formula; symmetry; case; method; remark; result
WC (tungsten carbide); P6̄m2; Os diffusing by the vacancy mechanism, on the C sublattice, in a pair with one C vacancy; PBEsol on r²SCAN geometries; "the same calculation in r2SCAN missed its lab check; an upper bound"; Ea for diffusion at constant cv 2.26 eV
Os/TiN(111) (Ti-terminated, clean), single adatom; -; -; r²SCAN+rVV10; "this method missed its lab check on metal adatoms; the program warned about an electronic state; the slab's magnetism may be an artefact"; adsorption energy referenced to the isolated gas-phase atom (negative if bound) -7.629 eV
pristine Ru(0001); -; "O atom (bonded to C, and to Ru of the surface; one of 4 alike) of intact adsorbed dicobalt hexacarbonyl tert-butylacetylene, adsorbed at an areal density of 0.63/nm²"; RPBE ΔSCF on r²SCAN+rVV10 geometries; "its lab check passed, but had no case like this; partly dissociated, with a bond stretched by over 18%"; EB(O 1s) (EF = 0, calibrated to one experimental line) 530.75 eV
(0001) face of SiC (4H polytype) bearing one OH per uppermost Si atom; -; "C atom (bonded to 3 H and Al; one of 2 alike) of intact adsorbed AlMe2(OiPr), adsorbed at an areal density of 1.02/nm²"; r²SCAN+rVV10; an idealized termination; "shortest C–H bond 1.09 Å; longest C–H bond 1.10 Å; length of the C–Al bond 1.96 Å; perpendicular height above the outermost heavy atom of the adsorbate-free substrate 2.8 Å"
HfSiO4; I41/amd; La on Hf's site next to Ti on Hf's site, in its lowest form at each charge; hybrid DFT (HSE06); "the supercell may bias an open shell's anisotropy; not checked against measurements"; "lowest principal value of the force dipole tensor at defect charge q = +1, Fermi level at the top of the valence band (positive when it dilates the crystal) 14.7 eV; median eigenvalue of Pij for q = +1 and EF = Ev (positive = lattice expansion) 16.3 eV; maximum principal elastic dipole, charge +1, EF − E_VBM = 0 (positive for expansion) 26.3 eV"
product complex of the gas-phase ligand exchange Ni(Me-amd)2 + AlH3 → NiH(Me-amd) + AlH2(Me-amd); -; "singlet; Me-amd: N,N'-dimethylacetamidinate"; PBE0-D3(BJ)//ωB97X-D3(BJ); "not checked against measurements; spin-contaminated"; enthalpy minus the summed enthalpies of the isolated reactants, all at 298 K -228.9 kJ/mol
diamond-cubic Ge; Fd-3m; vacancy of Ge next to interstitial H, at the measured lattice, charge 0, spin 1/2, about Cs symmetry, nucleus: H with 1 Ge at 1.54 Å, part of the defect, 2.75 Å from the atom with the most spin; hybrid DFT (HSE06); "probably depends on the cell's size; sensitive to the k-mesh; rough, as it's sensitive to the k-mesh"; "¹H A-tensor principal component of least magnitude -3.05 MHz; median-magnitude eigenvalue of A(¹H) 3.60 MHz; ¹H principal hyperfine coupling constant (largest in magnitude) -4.16 MHz"
gas-phase dissociation AuMe(PF3) → AuMe + PF3; -; -; CCSD(T)//ωB97X-D3(BJ); not checked against measurements; bond dissociation energy at 0 K 1.42 eV
interstitial H near the interface of ZrO₂/SiO₂ on Si(001); -; located 2.0 Å into the amorphous ZrO₂ film from interface 3, the second SiO₂/ZrO₂ interface, attached to 1 O at charge +1 and to 2 Zr at charge -1; hybrid DFT (HSE06); one site in one model; "net spin magnetic moment in charge state +1 0.00 Bohr magnetons; nearest-neighbour distance of the H atom (H–O), q = +1 0.996 Å; Q(H) from IAO analysis, charge state +1 0.36 e"
bare Cu(111); -; "O atom (bonded to C and Si; one of 3 alike) of intact adsorbed (3-aminopropyl)triethoxysilane, coverage 0.67 per nm²"; r²SCAN ΔSCF on r²SCAN+rVV10 geometries; "not checked against measurements; the hole is probably overscreened in this small cell"; "core-level O 1s binding-energy shift (relative to O bonded to C and Si in gaseous APTES, after adding the adsorbate-free surface's work function) -0.20 eV; final-state (screening) part of the O 1s shift (relative to O bonded to C and Si in gaseous APTES, after adding the adsorbate-free surface's work function) -1.41 eV"
interstitial fluorine in amorphous gallium zinc oxide (Ga:Zn = 5:1); -; site where it relaxes to a fluoride ion in charge state -1, F coordinated to two Ga atoms at 1.94 and 1.95 Å, EF at the CBM, relative to ½F₂; hybrid DFT (HSE06); "a learned potential made the glass; not checked against measurements; one site in one model"; defect formation energy E^f[X^q] for q = -1 -3.47 eV
Mo₃Si (molybdenum silicide); Pm3̄n; diffusion of interstitial Au; RPBE on r²SCAN geometries; not checked against measurements; "Em (3D) 1.40 eV; highest saddle-point energy along the Au diffusion path relative to bulk Au 8.29 eV"
amorphous indium gallium zinc oxide with an atomic ratio of In:Ga:Zn = 5:1:6; -; "O atom (bonded to 3 In and 1 Zn; 3.48 Å from the defect) at interstitial H (charge -1; as a hydroxyl; nearest metals Zn at 2.6 Å, In at 2.7 Å, Ga at 2.8 Å, In at 2.9 Å and In at 2.9 Å)"; DFT (r2SCAN); "not checked against measurements; a learned potential made the glass; it may ionize in a larger cell; metals trap two of the electrons, and in HSE06 such forms are almost never as stable as charge +1; without the cell's charged background, about 0.2 eV higher per unit of positive charge; with the core hole its sign may differ"; "initial-state O 1s binding energy relative to the average for oxygen in the defect-free film 0.50 eV; O 1s binding energy shift in the initial-state approximation, relative to the same atom without the defect 0.54 eV"
the reaction AlH(CH3)I* → AlHI* + CH3* on Al/Cu-terminated η2-CuAl(001) (axes b < c < a); -; -; optB88-vdW//rev-vdW-DF2; the same calculation in rev-vdW-DF2 missed its lab check; "activation energy from the adsorbed reactant 0.74 eV; TS energy vs. gas-phase reactant -1.51 eV"
Ti₂N (titanium nitride); P4₂/mnm; (100) cleavage, anti-rutile-type structure, with a stepped cut in a cell of 3.02 × 9.87 Å; PBEsol on rescaled r²SCAN geometries; "not checked against measurements; may be of another magnetic state"; ideal work of separation to form two relaxed surfaces in the most favorable configuration found with r2SCAN 5.89 J m-2
monoclinic ZrO₂; -; S atom occupying an O lattice site, charge +1, spin 1/2, on the O site with 3 Zr at a mean 2.09 Å, about C1 symmetry, nucleus: O with 3 Zr at 2.08 to 2.16 Å, 2.6 Å from the atom with the most spin; hybrid DFT (HSE06); this charge is never the stable one; "Fermi contact hyperfine coupling a_iso of ¹⁷O -5.94 MHz; anisotropic ¹⁷O hyperfine coupling constant b (A∥ = a + 2b) -4.33 MHz; CQ(¹⁷O) -1.29 MHz; EFG asymmetry parameter η 0.66; spin density integrated over the atom's Voronoi cell 0.025 electrons; spin-up minus spin-down s occupation in the atom's PAW sphere 0.001 electrons"
bare, unpassivated (001) surface of the monoclinic polymorph of HfO₂; -; "surface Hf atom (bonded to 6 O; 0.8 Å below the adsorbate-free surface's top heavy atom) beside intact adsorbed SiMe3(NHSiMe3), adsorbed at an areal density of 0.95/nm²"; PBEsol ΔSCF on r²SCAN+rVV10 geometries; "its lab check passed, but had no case like this; the surface is metastable, as it has a lower form; its calibration, in a metal, may not carry over; at best metastable, as a reacted form is lower; a bond of the surface opens; less sure for a transition metal in a compound"; Hf 4f7/2 core-level binding energy (CLBE, from the surface's pre-adsorption vacuum level, aligned to one measured peak) 21.53 eV
hydrogenated amorphous silicon (a-Si:H) containing 10% hydrogen (H₁₂Si₁₀₈ supercell); -; reaction Si-Si + H2S → Si-SH + H-Si of one molecule with one Si-Si bond, at one 2.45 Å bond picked for a low product, with the attacked Si bonded to 1 H and 3 Si, and the leaving Si to 4 Si at angles of 109°, 119° and 122° to the bond; transition-state theory on r²SCAN+rVV10; "not checked against measurements; a learned potential made the glass; other bonds change too; no tunnelling or back reaction"; "common logarithm of the preexponential factor A in s⁻¹ (T = 25 °C, zero-point contribution included) 13.5; common logarithm of the rate constant in s⁻¹ at T = 400 °C, given a molecule neighboring the bond 0.2; common logarithm of the preexponential factor A in s⁻¹ (T = 400 °C, zero-point contribution included) 12.6; common logarithm of the rate constant in s⁻¹ at T = 900 °C, given a molecule neighboring the bond 5.2; common logarithm of the preexponential factor A in s⁻¹ (T = 900 °C, zero-point contribution included) 12.4"
am-InGaZnO₄; -; "In atom (neighbours O at 2.07, 2.12, 2.12 and 2.27 Å; H at 1.80 Å; nearest metal Zn at 2.99 Å; 1.8 Å from the defect) at an O vacancy holding one H (charge 0; as H on metal; the missing O was bonded to 3 In; nearest metals In at 2.0 Å, In at 2.2 Å, In at 2.3 Å, Zn at 3.1 Å and In at 3.1 Å)"; LAK on r²SCAN geometries; "not checked against measurements; a learned potential made the glass; the structure isn't a minimum in HSE06; it may ionize in a larger cell; the isotropic part lacks core polarization; this form is never the stable one in HSE06"; "¹¹⁵In Fermi contact hyperfine coupling -138 MHz; ¹¹⁵In hyperfine coupling tensor principal component (smallest in magnitude) -127 MHz; intermediate-magnitude principal value of the ¹¹⁵In hyperfine tensor -143 MHz; ¹¹⁵In HFCC (largest-magnitude principal component) -144 MHz"
am-In₂O₃; -; "O atom (bonded to 4 In; 2.36 Å from the defect) at an O vacancy (charge 0; the missing O was bonded to 4 In; nearest metals In at 1.7 Å, In at 2.0 Å, In at 2.3 Å, In at 2.7 Å and In at 3.4 Å)"; HSE06 on r²SCAN geometries; "such values missed their lab check; a learned potential made the glass"; nuclear quadrupole coupling constant C_Q of ¹⁷O 1.65 MHz
interstitial hydrogen near the Si₃N₄/Si(111) heterointerface; -; Δz = 0.3 Å into Si from interface 1, 1 N bonded in the +1 state, 1 Si in the -1 state; hybrid DFT (HSE06); "one site in one model; its depth differs with its charge; this method missed its lab check"; effective correlation energy U_eff at charge state 0 -0.33 eV
β-Ga₂O₃; -; Be–vacancy complex (Be_Ga–V_O), charge state -1, 6-fold coordinated Ga site and 3-fold coordinated O site, C1 symmetry but close to Cs; HSE06 at r²SCAN's lattice; -; mean Be–O distance (defect Be to 3 O neighbours) 1.581 Å
NO adsorbate on Ir(100); -; -; rev-vdW-DF2; -; "adsorption-induced change in zero-point energy 0.07 eV; total net Bader charge summed over the adsorbate atoms -0.39 e; Δφ on adsorption at 1.19 nm² per adsorbate 0.08 eV; highest unscaled harmonic adsorbate frequency ω_max 1572 cm^-1"
shorted SrNbO₃(001)/PbTiO₃(001)/SrNbO₃(001) MFM stack (tetragonal P4mm ferroelectric, NbO₂ electrode termination); -; 17 cation planes thick, ending in PbO, cubic perovskite SrNbO3 strained to fit the film, started as one domain, polarity named as it started, planes counted from the interface that the polarization points away from; r²SCAN+rVV10; "not checked against measurements; the film split into two opposed domains, so its polarization and field are only means; the relaxation didn't fully converge"; "local cation–anion polar displacement normal to the interface at cation plane 1 0.60 Å; local cation–anion polar displacement normal to the interface at cation plane 2 0.37 Å; local cation–anion polar displacement normal to the interface at cation plane 3 0.47 Å; local cation–anion polar displacement normal to the interface at cation plane 4 0.32 Å; local cation–anion polar displacement normal to the interface at cation plane 5 0.38 Å; local cation–anion polar displacement normal to the interface at cation plane 6 0.25 Å"